Task: estimate the DFT (r2SCAN) result for Co5Ta (space group #65).
Answer: formation energy -0.01 eV/atom

Q: What does r2SCAN+U give for olivine NiMgSiO4?
A: The formation energy is -2.59 eV/atom.

Q: What does r2SCAN+rVV10 give for C19H14N2O3 (space group #2)?
A: The formation energy is -0.14 eV/atom.

Q: What does DFT (r2SCAN) give for Pd8Ga (space group I4/mmm)?
A: The formation energy is -0.19 eV/atom.

Task: estimate the r2SCAN+U result for FeBPO4(OH)2 (space group P3221).
Answer: formation energy -2.03 eV/atom

Task: estimate the DFT (r2SCAN) result for Sn2ZnBa2 (space group #12).
Answer: formation energy -0.67 eV/atom

Q: What does DFT (r2SCAN) give for Mo2W3Ta2 (space group #166)?
A: The formation energy is -0.13 eV/atom.

Task: estimate the r2SCAN+U+rVV10 result for LiTiI4 (space group P2/m).
Answer: formation energy -1.08 eV/atom

Task: estimate the DFT (r2SCAN) result for La2MgPdO6 (space group P21/c).
Answer: formation energy -2.71 eV/atom

Q: What does DFT (r2SCAN) give for TiTlCs2OF5 (space group #107)?
A: The formation energy is -3.07 eV/atom.

Q: What does DFT (r2SCAN) give for Y2InGe (space group P21/m)?
A: The formation energy is -0.81 eV/atom.

Q: What does r2SCAN+rVV10 give for Ta4SnCo2Se12 (space group #12)?
A: The formation energy is -0.72 eV/atom.